Simulation summary

With r2SCAN+rVV10, we obtain for tetragonal Rh₂CuGe [P4/mmm] a V/N of 13.0 Å³ per atom.

With HSE, we obtain for orthorhombic Ca₂AgAu₅Ga₄ [Immm] a V/N of 19.7 Å³ per atom.

Calculations on inverse Heusler Mn₂FeAl with GGA-PBEsol (remark: doubtful) yield a magnetic moment of 0.26 Bohr magnetons per atom.

Calculations on tetragonal RbKMgGeO₄ [I4̄] with DFT-LDA yield a bulk modulus B of 63 GPa.

With GGA-PBEsol, we obtain for tetragonal LaPd₂GeSi [I4mm] a formation energy from the elements of -0.94 eV/atom.

Calculations on rhombohedral Pb₂MgN₆C₆O₆ [R3̄] (same cell size and shape as Ba₂MgN₆C₆O₆) with HSE (remark: without LO-TO splitting) yield a highest phonon wavenumber at q = 0 (without LO–TO splitting) of 1570 cm⁻¹.

Calculations on tetragonal LaRhSi [P4/nmm] (same cell size and shape as CaRhSi) with SevenNet-0 (machine-learned potential) yield a minimum optical phonon frequency ω_min at the Γ point (imaginary modes negative) of 48.20 cm⁻¹.

With GGA-PBEsol, we obtain for CsCaIrH6 [F-43m] (remark: without LO-TO splitting) a highest phonon wavenumber at q = 0 (without LO–TO splitting) of 1992 cm⁻¹.

Calculations on monoclinic Ag₂SiTe₃ [C2/c] with AK13 yield an effective mass of electrons of 0.13 m₀.

With rVV10, we obtain for trigonal FeGa₂O₄ [P3̄m1] a magnetic moment of 0.60 Bohr magnetons per atom.

Calculations on rhombohedral Na₃WO₃F₃ [R3] (uniaxially strained by +2.4% along [0001]) with AM05 yield a V/N of 14.0 Å³ per atom.

With r²SCAN, we obtain for Sn3Si7 [I-4m2] (+3% uniaxial strain along [110]) a V/N of 24.3 Å³ per atom.

With HSEsol, we obtain for Ga5AlP6 [P31m] a calculated band gap of 2.13 eV.

With DFT-LDA, we obtain for rhombohedral Hf₂CS [R3m] a V/N of 14.2 Å³ per atom.

With PET-OMat-S (machine-learned potential), we obtain for monoclinic Co₃Ni₂ [C2/m] a formation energy from the elements of 0.00 eV/atom.

With B3LYP+SOC, we obtain for rhombohedral CdO [R3m] (+2% [0001] uniaxial strain, lateral dimensions fixed) a calculated direct gap Eg,dir of 1.329 eV, an E_strained − E_unstrained of 2.868 meV atom⁻¹ and an applied uniaxial stress (σ > 0 for tension) of 2.717 GPa. Measurements on unstrained CdO (Fm-3m) find a smallest direct gap of 2.2 eV.